DFT-LDA run on perovskite SrTiO3 with 4 Hf for Ti in 8 formula units, one quasi-random cell, stress-free, space group Cc, pseudocubic axes a ≤ b ≤ c (remark: the same calculation in r2SCAN+rVV10 missed its lab check; the cell is polar, so this may be a frozen ferroelectric's response; its symmetry isn't settled; omits the quantum motion that keeps real SrTiO3 non-polar) finished: wavenumber of the soft transverse optical phonon polarised along a = 106 1/cm, frequency of the soft mode polarized along b = 20 1/cm, soft TO mode frequency for E ∥ c = 20 1/cm, fraction of the a-axis ionic permittivity due to the soft mode = 0.16, soft-mode fraction of the ionic dielectric constant along b = 0.10, fraction of the c-axis ionic permittivity due to the soft mode = 0.10
DFT-LDA run on rutile-structured TiO₂, (001) film strained 25% of the way to the lattice of IrO2, space group P42/mnm, the ideal rutile cell's axes a ≤ b (remark: the same calculation in r2SCAN+rVV10 missed its lab check; r2SCAN+rVV10 missed a lab check of how strain shifts anatase's soft mode; undoped rutile TiO2 comes out much too soft) finished: wavenumber of the soft transverse optical phonon polarised along a = 139 1/cm, frequency of the soft mode polarized along b = 139 1/cm, soft TO mode frequency for E ∥ c = 135 1/cm, fraction of the a-axis ionic permittivity due to the soft mode = 0.97, soft-mode fraction of the ionic dielectric constant along b = 0.97, fraction of the c-axis ionic permittivity due to the soft mode = 1
r2SCAN+rVV10 run on perovskite SrTiO3 with 1 Zn for Ti and 2 La for Sr in 4 formula units, lowest arrangement found, stress-free, space group P1, pseudocubic axes a ≤ b ≤ c (remark: this method missed its lab check; the cell is polar, so this may be a frozen ferroelectric's response; omits the quantum motion that keeps real SrTiO3 non-polar) finished: wavenumber of the soft transverse optical phonon polarised along a = 90 1/cm, frequency of the soft mode polarized along b = 141 1/cm, soft TO mode frequency for E ∥ c = 145 1/cm, fraction of the a-axis ionic permittivity due to the soft mode = 0.47, soft-mode fraction of the ionic dielectric constant along b = 0.24, fraction of the c-axis ionic permittivity due to the soft mode = 0.39
DFT-LDA run on Y-doped rutile TiO₂ with 2 Y replacing Ti and 2 interstitial H per 8 formula units, lowest arrangement found, stress-free, space group Ima2, the ideal rutile cell's axes a ≤ b (remark: the same calculation in r2SCAN+rVV10 missed its lab check; undoped rutile TiO2 comes out much too soft) finished: wavenumber of the soft transverse optical phonon polarised along a = 231 1/cm, frequency of the soft mode polarized along b = 231 1/cm, soft TO mode frequency for E ∥ c = 141 1/cm, fraction of the a-axis ionic permittivity due to the soft mode = 0.45, soft-mode fraction of the ionic dielectric constant along b = 0.45, fraction of the c-axis ionic permittivity due to the soft mode = 0.22
DFT-LDA run on anatase-type TiO₂ with Sn occupying 6 of the Ti sites in 8 formula units, one quasi-random cell, stress-free, space group C2/m, the ideal anatase cell's axes a ≤ b (remark: the same calculation in r2SCAN+rVV10 missed its lab check) finished: wavenumber of the soft transverse optical phonon polarised along a = 244 1/cm, frequency of the soft mode polarized along b = 256 1/cm, soft TO mode frequency for E ∥ c = 428 1/cm, fraction of the a-axis ionic permittivity due to the soft mode = 0.21, soft-mode fraction of the ionic dielectric constant along b = 0.42, fraction of the c-axis ionic permittivity due to the soft mode = 0.59
GGA-PBEsol run on 8-formula-unit perovskite SrTiO₃ cell containing 2 La in place of Sr and 1 vacant Sr site, lowest arrangement found, stress-free, space group P-4m2, pseudocubic axes a ≤ b ≤ c (remark: the same calculation in r2SCAN+rVV10 missed its lab check; omits the quantum motion that keeps real SrTiO3 non-polar) finished: wavenumber of the soft transverse optical phonon polarised along a = 32 1/cm, frequency of the soft mode polarized along b = 32 1/cm, soft TO mode frequency for E ∥ c = 39 1/cm, fraction of the a-axis ionic permittivity due to the soft mode = 0.47, soft-mode fraction of the ionic dielectric constant along b = 0.47, fraction of the c-axis ionic permittivity due to the soft mode = 0.70
DFT-LDA run on perovskite SrTiO3 with 1 Zr for Ti in 4 formula units, (110) film at +2% biaxial strain, space group P1, pseudocubic axes a ≤ b (remark: the same calculation in r2SCAN+rVV10 missed its lab check; for one orientation of the dopants; the cell is polar, so this may be a frozen ferroelectric's response; r2SCAN+rVV10 missed a lab check of how strain shifts anatase's soft mode; omits the quantum motion that keeps real SrTiO3 non-polar) finished: wavenumber of the soft transverse optical phonon polarised along a = 51 1/cm, frequency of the soft mode polarized along b = 95 1/cm, soft TO mode frequency for E ∥ c = 261 1/cm, fraction of the a-axis ionic permittivity due to the soft mode = 0.30, soft-mode fraction of the ionic dielectric constant along b = 0.12, fraction of the c-axis ionic permittivity due to the soft mode = 0.33
GGA-PBEsol run on 8-formula-unit SrTiO₃ perovskite supercell with 4 Ca substituted for Sr, one quasi-random cell, (001) film clamped to the lattice of SrRuO3, space group Pm, pseudocubic axes a ≤ b (remark: the same calculation in r2SCAN+rVV10 missed its lab check; the perovskite cell's tilts and polarity may come from its cation order; for one orientation of the dopants; the cell is polar, so this may be a frozen ferroelectric's response; r2SCAN+rVV10 missed a lab check of how strain shifts anatase's soft mode; omits the quantum motion that keeps real SrTiO3 non-polar) finished: wavenumber of the soft transverse optical phonon polarised along a = 179 1/cm, frequency of the soft mode polarized along b = 66 1/cm, soft TO mode frequency for E ∥ c = 100 1/cm, fraction of the a-axis ionic permittivity due to the soft mode = 0.13, soft-mode fraction of the ionic dielectric constant along b = 0.53, fraction of the c-axis ionic permittivity due to the soft mode = 0.32
DFT-LDA run on NaCl-type MgO with 1 Be substituted for Mg per 16 formula units, stress-free, space group R3m, pseudocubic axes a ≤ b ≤ c (remark: the same calculation in r2SCAN+rVV10 missed its lab check) finished: wavenumber of the soft transverse optical phonon polarised along a = 392 1/cm, frequency of the soft mode polarized along b = 392 1/cm, soft TO mode frequency for E ∥ c = 392 1/cm, fraction of the a-axis ionic permittivity due to the soft mode = 0.12, soft-mode fraction of the ionic dielectric constant along b = 0.12, fraction of the c-axis ionic permittivity due to the soft mode = 0.12
DFT-LDA run on anatase TiO₂:Gd (2 Gd replacing Ti, 1 O vacancy, 16-formula-unit cell), lowest arrangement found, stress-free, space group P1, the ideal anatase cell's axes a ≤ b (remark: the same calculation in r2SCAN+rVV10 missed its lab check; the anatase cell is probably only metastable; the cell is polar, so this may be a frozen ferroelectric's response) finished: wavenumber of the soft transverse optical phonon polarised along a = 253 1/cm, frequency of the soft mode polarized along b = 48 1/cm, soft TO mode frequency for E ∥ c = 358 1/cm, fraction of the a-axis ionic permittivity due to the soft mode = 0.19, soft-mode fraction of the ionic dielectric constant along b = 0.10, fraction of the c-axis ionic permittivity due to the soft mode = 0.20
GGA-PBEsol run on (La, F) co-doped rutile TiO₂ with 2 La replacing Ti and 2 F replacing O in 8 formula units, lowest arrangement found, stress-free, space group P1, the ideal rutile cell's axes a ≤ b (remark: the same calculation in r2SCAN+rVV10 missed its lab check; the rutile cell is partly reconstructed; undoped rutile TiO2 comes out much too soft) finished: wavenumber of the soft transverse optical phonon polarised along a = 160 1/cm, frequency of the soft mode polarized along b = 160 1/cm, soft TO mode frequency for E ∥ c = 130 1/cm, fraction of the a-axis ionic permittivity due to the soft mode = 0.14, soft-mode fraction of the ionic dielectric constant along b = 0.13, fraction of the c-axis ionic permittivity due to the soft mode = 0.18
GGA-PBEsol run on rutile-structured TiO₂, (110) film strained 50% of the way to the lattice of RuO2, space group Cmm2, the ideal rutile cell's axes a ≤ b (remark: the same calculation in r2SCAN+rVV10 missed its lab check; functionals disagree on how polar it is; the cell is polar, so this may be a frozen ferroelectric's response; r2SCAN+rVV10 missed a lab check of how strain shifts anatase's soft mode; undoped rutile TiO2 comes out much too soft) finished: wavenumber of the soft transverse optical phonon polarised along a = 113 1/cm, frequency of the soft mode polarized along b = 113 1/cm, soft TO mode frequency for E ∥ c = 125 1/cm, fraction of the a-axis ionic permittivity due to the soft mode = 0.63, soft-mode fraction of the ionic dielectric constant along b = 0.63, fraction of the c-axis ionic permittivity due to the soft mode = 0.21